Calculated properties

At the DFT-r2SCAN level, LiN3Si2 (P61) shows a ρ_calc of 3.06 g/cm3, an energy above the lowest-energy combination of other phases of 58 meV/atom and an atomization energy per atom of 5.48 eV atom⁻¹.
According to DFT-r2SCAN, AsB2GaO6 (C2) has a ρ_calc of 3.39 g/cm3 and an atomization energy per atom of 5.59 eV atom⁻¹.
At the DFT-r2SCAN level, GaO6Y3 (Cmc21) shows a ρ_calc of 5.42 g/cm3, an energy above the lowest-energy combination of other phases of 1 meV/atom and an atomization energy per atom of 6.67 eV atom⁻¹.
At the r2SCAN+rVV10 level, Br4MgTl2 (Cmmm) shows a ρ_calc of 4.79 g/cm3, an energy above the lowest-energy combination of other phases of 77 meV/atom and an atomization energy per atom of 2.99 eV atom⁻¹.
According to DFT-r2SCAN, iodine monofluoride (C2/c) has a ρ_calc of 4.21 g/cm3, an energy above the lowest-energy combination of other phases of 287 meV/atom and an atomization energy per atom of 1.79 eV atom⁻¹.
At the DFT-r2SCAN level, F6LiNaSi (P-31c) shows a ρ_calc of 2.86 g/cm3 and an atomization energy per atom of 4.77 eV atom⁻¹.
According to DFT-r2SCAN, Ir3LaPtY (R-3m) has a ρ_calc of 14.84 g/cm3, an energy above the lowest-energy combination of other phases of 43 meV/atom, an atomization energy per atom of 6.73 eV atom⁻¹ and a density of states at the Fermi level of 0.66 per eV per atom.
At the DFT-HSE06 level, Ba3Er4O9 (R32) shows a ρ_calc of 7.69 g/cm3 and an energy above the lowest-energy combination of other phases of 9 meV/atom.
At the LAK level, chalcopyrite magnesium silicon phosphide shows a ρ_calc of 2.26 g/cm3 and an energy above the lowest-energy combination of other phases of -103 meV/atom. Experimentally, it has a density of 2.296 g/cm³ (chalcopyrite, X-ray).
At the r2SCAN+rVV10 level, AgI8Br (P1) shows a ρ_calc of 5.27 g/cm3, an energy above the lowest-energy combination of other phases of 2 meV/atom and an atomization energy per atom of 1.69 eV atom⁻¹.
At the DFT-r2SCAN level, GeHf2O6 (C2/c) shows a ρ_calc of 9.08 g/cm3, an energy above the lowest-energy combination of other phases of 82 meV/atom and an atomization energy per atom of 6.81 eV atom⁻¹.
At the r2SCAN+rVV10 level, ordered CoI1.5Cl0.5 (P21) shows a ρ_calc of 4.49 g/cm3, an energy above the lowest-energy combination of other phases of 34 meV/atom and an atomization energy per atom of 3.04 eV atom⁻¹.
According to DFT-r2SCAN, Cr2Li9N7 (R3) has a ρ_calc of 2.49 g/cm3 and an atomization energy per atom of 3.76 eV atom⁻¹.
According to DFT-r2SCAN, Na4O5Pu (I4/m) has a ρ_calc of 5.39 g/cm3 and an atomization energy per atom of 4.44 eV atom⁻¹.
According to DFT-PBE, manganese metavanadate (I4/mmm) has a ρ_calc of 1.66 g/cm3, an energy above the lowest-energy combination of other phases of -39 meV/atom and an atomization energy per atom of 5.92 eV atom⁻¹.
According to DFT-r2SCAN, NaAlP2 (I-4m2) has a ρ_calc of 2.40 g/cm3, an energy above the lowest-energy combination of other phases of 276 meV/atom, an atomization energy per atom of 3.21 eV atom⁻¹ and a density of states at the Fermi level of 0.12 per eV per atom.
According to DFT-PBE, C3La2Ni5 (P4/mbm) has a ρ_calc of 7.19 g/cm3, an energy above the lowest-energy combination of other phases of -48 meV/atom, an atomization energy per atom of 5.88 eV atom⁻¹ and a density of states at the Fermi level of 0.29 per eV per atom.
At the r2SCAN+rVV10 level, F5Li9Ni2O4 (Immm) shows a ρ_calc of 3.32 g/cm3, an energy above the lowest-energy combination of other phases of 10 meV/atom and an atomization energy per atom of 4.45 eV atom⁻¹.
According to DFT-PBE, Ba3S8V2 (R-3m) has a ρ_calc of 3.70 g/cm3, an energy above the lowest-energy combination of other phases of -51 meV/atom and an atomization energy per atom of 4.61 eV atom⁻¹.
At the DFT-PBE level, Ba2Pt3O8 (R-3m) shows a ρ_calc of 7.91 g/cm3 and an atomization energy per atom of 4.76 eV atom⁻¹.
According to r2SCAN+U, BaFe2O4 (P-62c) has a ρ_calc of 4.56 g/cm3 and an energy above the lowest-energy combination of other phases of 7 meV/atom. In the lab, BaFe2O4 (hexagonal, P63/mmc) shows a density of 4.78 g/cm³ (298 K, X-ray).
According to DFT-r2SCAN, Li11Os2Sm3 (P4/mmm) has a ρ_calc of 4.30 g/cm3, an energy above the lowest-energy combination of other phases of 41 meV/atom and a density of states at the Fermi level of 0.41 per eV per atom.
According to DFT-r2SCAN, Ga4LuV2 (I4/mmm) has a ρ_calc of 8.39 g/cm3.
At the r2SCAN+rVV10 level, ordered Rb0.5K1.5PtC2 (P3m1) shows a ρ_calc of 4.46 g/cm3, an energy above the lowest-energy combination of other phases of 5 meV/atom and an atomization energy per atom of 4.80 eV atom⁻¹.